According to HSE06, MgWSiN4 [I-4] has a computed least direct gap of 3.76 eV and a computed band gap with spin-orbit coupling of 3.57 eV.
According to HSE06, La2Si2O7 [P21/c] has a computed least direct gap of 6.47 eV, a density of 5.14 g/cm³ and an energy above competing phases of 11 meV/atom. When La2Si2O7 (P21/c) is measured, the density is 4.85 g/cm³ (monoclinic).
At the HSE06 level, K3Cu(CN)4 (tripotassium tetracyanocuprate) [No. 161] shows a computed least direct gap of 5.57 eV.
At the r2SCAN+U level, MoO2 (molybdenum dioxide) [No. 87] shows a computed least direct gap of 0.94 eV.
At the HSE06+D3 level, Mg5Te4Se [R3m] shows a computed least direct gap of 2.45 eV, a computed band gap with spin-orbit coupling of 1.30 eV, a density of 5.02 g/cm³ and an energy above competing phases of 25 meV/atom.
According to HSE06, Y4Bi2O11 [C2] has a computed least direct gap of 2.26 eV and a computed band gap with spin-orbit coupling of 2.30 eV.
At the HSE06 level, Li2CuI3 [No. 36] shows a computed least direct gap of 4.11 eV, a density of 4.06 g/cm³ and an energy above competing phases of 6 meV/atom.
At the HSE06 level, Y3ScO6 [Ibca] shows a computed least direct gap of 5.85 eV.
According to HSE06, La3AgO6 [No. 10] has a computed least direct gap of 2.61 eV and a computed band gap with spin-orbit coupling of 2.47 eV.
At the HSE06 level, Rb2LiGdH6 [No. 225] shows a computed least direct gap of 3.81 eV and a computed band gap with spin-orbit coupling of 3.27 eV.
According to HSE06, La3IrO7 [Cmcm] has a computed least direct gap of 1.38 eV.
At the HSE06 level, Na2Cr2O7 (disodium dichromate) [No. 147] shows a computed least direct gap of 2.88 eV.